DFT results

NH2 adsorbed on Ru(0001) precovered with 0.6 cymene per nm², 1.59 nm² cell, cymene: p-cymene by optB88-vdW//rev-vdW-DF2 (remark: the same calculation in rev-vdW-DF2 missed its lab check on clean surfaces; the clean surface's cell may differ in width) -> weakening of adsorption relative to the clean surface (positive if weaker) 0.06 eV
MoCl5 on CH3/Mo(110) at a precoverage of 7.1 CH3/nm², 1.12 nm² cell by RPBE//rev-vdW-DF2 (remark: the same calculation in rev-vdW-DF2 missed its lab check on clean surfaces; the layer rearranges into a higher form than its reference, and a lower one may exist; an adsorbed state may be short-lived; it may split as it lands) -> weakening of adsorption relative to the clean surface (positive if weaker) 5.33 eV